Calculations on one N2 molecule in amorphous SiO2 (at one cell's bottleneck, in a ring of 7 Si and 7 O atoms, centred 2.23 Å from the nearest atom of the undisturbed glass, closest contact N to O 2.54 Å) with PBE0-D3(BJ) on r²SCAN+rVV10 geometries (remark: not checked against measurements; a learned potential made the glass) yield an overall permeation barrier along the optimal minimum-energy path (MEP) through the glass, referenced to the isolated gas species of 0.86 eV and an activation energy for diffusion, from the most stable site to the top of the easiest path through the glass of 1.09 eV.